Simulation summary

At the VASP (PBEsol, Makov-Payne) level, La–vacancy complex in HfO$_{2}$ with the vacancy on an adjacent fourfold site at Δμ(O) = −4.1 eV shows a relaxation energy of the first electron of 0.984 eV and an optical depth of the first electron of 2.49 eV.